Simulation summary

[PET-OMat-S (machine-learned potential)] RhPd in I4_1/amd, No. 141, +2% uniaxial deformation along [001]: volume = 14.7 Å³/atom
[DFT (PBEsol)] Hf3TiBi2As2 in P3m1, No. 156: formation energy = -0.67 eV/atom
[PET-OMat-S (machine-learned potential)] CsKCa2P2 in P4mm, No. 99: elastic constant C44 = 2.48 GPa, Poisson's ratio (Hill average) = 0.344
[HSE06 hybrid DFT] Ga2Se2Te in I4_1md, No. 109, +0.75% isotropic strain within the (001) plane: calculated band gap = 2.67 eV
[SevenNet-l3i5 (machine-learned potential)] Fe4Ni2GaSn in P-4m2, No. 115 (remark: doubtful: it relaxed to a cell whose proportions differ from the given one's by over 8%): volume = 12.6 Å³/atom
[DFT (PBEsol)] PdPtCu2O4 in P2/m: volume = 10.9 Å³/atom
[DFT (PBEsol)] Mn3NP in Cmcm: formation energy = -0.55 eV/atom
[DFT-LDA] C5FeSe5 in C2/c, No. 15, -1% isotropic strain within the (100) plane: mean electron effective mass = 3.30 m_e